## perovskite-type YRh$_{3}$B, biaxially strained by +4.5% in the (110) plane
SCAN results
density of states within about 0.2 eV of the Fermi level: 0.692 states/eV per atom